First-principles data

PET-OMat-S (machine-learned potential) predicts that a (101)-oriented surface of tetragonal IrV (8.7 Å thick film) has a surface energy of 2.28 J m-2. r2SCAN+rVV10 predicts that a (100)-oriented surface of NiRhLaP$_{2}$ [P4/nmm] (8.1 Å thick film) has a surface energy of 1.40 J m-2. mBEEF gives a (001)-oriented surface of MgB$_{2}$C$_{2}$ [Pnnm] (5.5 Å thick film) (remark: doubtful: it includes the strain energy of another functional's geometry) a surface energy of 2.51 J m-2. PET-OMat-S (machine-learned potential) gives a (001)-oriented surface of rock-salt neptunium nitride (4.8 Å thick film) a surface energy of 0.94 J m-2. HSE gives a (110)-oriented surface of tetragonal cerium dicarbide [I4/mmm] (10.5 Å thick film) (remark: doubtful: it includes the strain energy of another functional's geometry) a surface energy of 0.75 J m-2. HSEsol gives a (10$\bar{1}$0)-oriented surface of Co$_{4}$MoNb [P$\bar{3}$m1] (4.0 Å thick film) (remark: doubtful: it includes the strain energy of another functional's geometry) a surface energy of 2.82 J m-2. PET-OMat-S (machine-learned potential) gives a (10$\bar{1}$0)-oriented surface of CoMnGe [P6$_{3}$/mmc] (13.9 Å thick film) a surface energy of 1.78 J m-2. SCAN gives a (110)-oriented surface of gallium tantalate [C2/m] (10.8 Å thick film) (remark: doubtful: it includes the strain energy of another functional's geometry) a surface energy of 0.89 J m-2. r²SCAN gives a (100)-oriented surface of AlCuCr [P4/nmm] (8.8 Å thick film) a surface energy of 2.49 J m-2. LDA predicts that the (100) surface of GaAl4N5 [I-4] (10.4 Å film) (remark: doubtful: it includes the strain energy of another functional's geometry) has a surface energy of 4.33 J m-2. GGA-PBEsol predicts that a (110)-oriented surface of SnCaSr [F$\bar{4}$3m] (16.3 Å thick film) has a surface energy of 0.60 J m-2. HSE gives a (100)-oriented surface of IrCaB [C2/m] (7.0 Å thick film) (remark: doubtful: it includes the strain energy of another functional's geometry) a surface energy of 1.96 J m-2. r²SCAN predicts that a (110)-oriented surface of SnGa$_{8}$ [I4/mmm] (12.3 Å thick film) has a surface energy of 0.54 J m-2. r²SCAN gives a (110)-oriented surface of BiCuCa [F$\bar{4}$3m] (9.3 Å thick film) (remark: doubtful: it includes the strain energy of another functional's geometry) a surface energy of 0.78 J m-2. HSEsol predicts that a (100)-oriented surface of barium metaniobate [Pbam] (9.1 Å thick film) (remark: doubtful: it includes the strain energy of another functional's geometry) has a surface energy of 0.79 J m-2. PET-OMat-S (machine-learned potential) gives a (10$\bar{1}$0)-oriented surface of Ga$_{3}$Rh$_{2}$RuSc$_{3}$ [P$\bar{6}$2m] (18.9 Å thick film) a surface energy of 1.49 J m-2.